junction between InGaAs (In fraction 0.3125) and In0.625Ga0.375As0.5P0.5 (substrate: In0.25Al0.75As(001))
functional: HSE06 with spin–orbit coupling
electron barrier from the first layer into the second layer: 0.127 eV
hole barrier from the first layer into the second layer: 0.187 eV
theoretical E_g(first layer): 0.801 eV
theoretical E_g(second layer): 1.12 eV

Cd(10-10) contact to single-layer ZrS2
functional: r²SCAN+rVV10 with HSE06 band edges
remark: this method failed a lab check: a barrier's change between two contacts, against spectra
electron barrier height: 0.295 eV
hole barrier height: 1.69 eV